r2SCAN+rVV10 run on Hf3Ta2Ge3 (P63/mcm), (0001) surface finished: surface energy per unit area = 2.40 J/m²